DFT results

Task: estimate the rev-vdW-DF2 result for a 6-atom Ir cluster on bare monoclinic HfO2(-111) (unreacted with the surface) (remark: the same calculation in r2SCAN+rVV10 missed its lab check; rests on an intact structure that is metastable against reacting with the surface).
Answer: energy of the heaped or upright form less the flat-lying form 0.28 eV

Task: estimate the RPBE result for W(110)-supported Al4 cluster (unreacted with the surface) (remark: the same calculation in r2SCAN+rVV10 missed its lab check).
Answer: energy of the heaped or upright form less the flat-lying form 1.30 eV

Task: estimate the HSE06+D3(BJ)//r2SCAN+rVV10 result for Rh_n (n = 2) on an α-cristobalite SiO2(101) slab carrying 4.9 surface Si-CH3 units per nm² (unreacted with the surface) (remark: the same calculation in r2SCAN+rVV10 missed its lab check; rests on an intact structure that is metastable against reacting with the surface; the program warned about an electronic state).
Answer: energy of the heaped or upright form less the flat-lying form 0.39 eV

Task: estimate the rev-vdW-DF2 result for a 3-atom Mo cluster on bare Si(100), with buckled dimers (p(2×2)) (unreacted with the surface) (remark: the same calculation in r2SCAN+rVV10 missed its lab check; an atom lies within the surface; may include a change of the surface itself; rests on an intact structure that is metastable against reacting with the surface; the flat form isn't level).
Answer: energy of the heaped or upright form less the flat-lying form -0.31 eV

Q: What does rev-vdW-DF2 give for an adsorbed tantalum cluster of 4 atoms on single-layer WSe2 (unreacted with the surface) (remark: the same calculation in r2SCAN+rVV10 missed its lab check)?
A: The energy of the heaped or upright form less the flat-lying form is -1.01 eV.

Task: estimate the RPBE result for Rh(111)-supported Mo6 cluster (unreacted with the surface) (remark: the same calculation in r2SCAN+rVV10 missed its lab check).
Answer: energy of the heaped or upright form less the flat-lying form 0.61 eV

Q: What does RPBE give for the clean TiN(100) surface with an adsorbed Au_5 cluster (unreacted with the surface) (remark: the same calculation in r2SCAN+rVV10 missed its lab check; a larger cell may hold a lower, longer shape)?
A: The energy of the heaped or upright form less the flat-lying form is 0.70 eV.

Task: estimate the PBEsol result for Cu(111)-supported Pt4 cluster (unreacted with the surface) (remark: the same calculation in r2SCAN+rVV10 missed its lab check; a larger cell may hold a lower, longer shape; the heaped form may be barely stable, or a saddle).
Answer: energy of the heaped or upright form less the flat-lying form 1.15 eV